DFT results

ordered BaTe₀.₅Se₀.₅ (P4/mmm) by hybrid DFT (HSE06) => calculated E_gap 1.68 eV
LaNiAl (C2/m), sheared by +2.25% between the [010] and [100] axes by hybrid DFT (HSE06) => density of states N(E) averaged over approximately E_F ± 0.2 eV 0.378 states/eV per atom, E_strained − E_unstrained 1.747 meV per atom, tangential stress 1.191 GPa
Mg₄LaIn₃ (P4/mmm) by DFT (PBEsol) => heat of formation -0.23 eV atom⁻¹
TiMoSi₆C₈ (R3m), at 5 gigapascals by GFN1-xTB (tight binding) => density of states N(E) averaged over approximately E_F ± 0.4 eV 0.377 states/eV per atom
VCu2Ge (I4/mmm) by DFT (r2SCAN) => density of states N(E) averaged over approximately E_F ± 0.2 eV 0.820 states/eV per atom, Fermi-surface average of v_F 3.518 10⁵ m/s
UPt4B (P6/mmm), +1.5% biaxial strain in the (11-20) plane, other dimensions held by PBEsol+SOC => total magnetic moment per atom 0.29 Bohr magnetons per atom
copper manganite (CuMn₂O₄) (Fd-3m), ↑↑↓↓ spin order by DFT (LDA) => density of states N(E) averaged over approximately E_F ± 0.4 eV 0.663 states/eV per atom, max. atomic spin moment m_s 2.248 μ_B, energy relative to the ferromagnetically initialized state 104.9 meV per Mn atom
PtCoNi₆ (Pmm2) by DFT (LDA) => density of states N(E) averaged over approximately E_F ± 0.2 eV 1.482 states/eV per atom, near-E_F spin polarization -74.70 %, max. atomic spin moment m_s 1.875 μ_B
Ir₃Si (Fm-3m) by MACE-MPA-0 (machine-learned potential) => C11 134.5 GPa, C12 395.7 GPa, C44 -1656 GPa
CdSc₂HfO₆ (P-6m2) by DFT (r2SCAN) => mean atomic volume 13.3 Å^3/atom
Pb₂HfTiO₆ (Fm-3m) by DFT (LDA) => calculated min. direct gap 2.431 eV
La₂MnRu₃As₄ (P-4m2), lattice parameters set to La₂MnCo₃As₄ values by SOGGA => density of states N(E) averaged over approximately E_F ± 0.2 eV 0.696 states/eV per atom, near-E_F spin polarization -13.61 %, max. atomic spin moment m_s 2.771 μ_B
Mg₂Sc₃MnS₈ (R-3m) by PET-OMat-S (machine-learned potential) => mean atomic volume 21.3 Å^3/atom
Y₂Co₃RhB₄C₂ (C222) by DFT (r2SCAN) => unit-cell parameter a 5.043 Å, unit-cell edge length b 10.39 Å, unit cell dimension c 5.044 Å, mass per unit volume 6.595 g/cc, mean nearest-neighbor separation 1.869 Å
CaPbAl₂O₅ (Cm) by MGGAC => effective mass of electrons 0.44 m0
manganese(II) fluoride (MnF₂) (P4/nbm) by B3LYP => calculated E_gap 5.31 eV; vs lab value: MnF2 (rutile, P42/mnm): band gap 9.0 eV